* K2ZrSe2S [C2/c]: r2SCAN+rVV10 distance to the convex hull 36 meV/atom, cohesive energy E_c 4.32 eV atom⁻¹, mass density 3.24 g/cc